First-principles data

crystal	system	theory	remark	result
octafluorocyclobutane adsorbed on α-cristobalite SiO2(101) with 2.4 OSiMe3 and 2.4 OH per nm²	coverage 0.61 per nm², intact	RPBE-D3//r²SCAN+rVV10	not checked against measurements; distant slab atoms move, so it may depend on the cell's size; one of several forms of this termination	electronic adsorption energy ΔE_ads, exothermic negative -0.03 eV
HCl on F-terminated Si(111), all top-layer Si dangling bonds capped by F	coverage 0.87 per nm², intact	rev-vdW-DF2//r²SCAN+rVV10	not checked against measurements; an idealized termination	electronic adsorption energy ΔE_ads, exothermic negative -0.10 eV
ruthenium acetylacetonate complex Ru(acac)3 adsorbed on Ru(0001)	acac: acetylacetonate	r²SCAN+rVV10//rev-vdW-DF2	the same calculation in rev-vdW-DF2 missed its lab check; an adsorbed state has a lower form, perhaps behind a barrier	adsorbate binding energy (negative = attractive) -3.80 eV; energy of formation from Ru(s), CH4(g), H2O(g) and H2(g) 15.12 eV
CF4 adsorbed on amorphous Al2O3 with 7.2 OH per nm²	coverage 0.90 per nm², intact	ωB97M-V//r²SCAN+rVV10	not checked against measurements; one small patch, and a learned potential made the glass; the surface is metastable, as it has a lower form; a bond of the surface opens	electronic adsorption energy ΔE_ads, exothermic negative -0.39 eV
SiH3Cl adsorbed on bare Mo(110)	coverage 0.89 per nm², intact	rev-vdW-DF2	the same calculation in r2SCAN+rVV10 missed its lab check; at best metastable, as a reacted form is lower in r2SCAN+rVV10	electronic adsorption energy ΔE_ads, exothermic negative -2.52 eV
aniline adsorbed on aminated monoclinic HfO2(001), with 3.8 bridging NH2 and 3.8 bridging OH per nm²	coverage 0.95 per nm², intact	RPA+rSE@PBEsol//r²SCAN+rVV10	not checked against measurements; the surface is metastable, as it has a lower form	electronic adsorption energy ΔE_ads, exothermic negative -1.02 eV